Computed values

| crystal | symmetry | theory | electron effective mass [m_e] |
|---|---|---|---|
| Ta2AlLaO8 | P2/m | HLE17 | 1.91 |